| Formula | Symmetry | System | Theory | Calculated largest energy gap near the Fermi level [eV] | Calculated HOMO-LUMO gap [eV] | measured |
|---|---|---|---|---|---|---|
| CdCu₂SiS₄ | Pmn2₁, no. 31 | - | DSH | 2.938 | 2.938 | band gap = 2.45 eV (orthorhombic) |
| BiInTl₂Br₆ | R3, no. 146 | I substituting for Br (site 2 of 2), substituted fraction x = 1/18 | DFT (LDA) | 1.477 | 1.477 | - |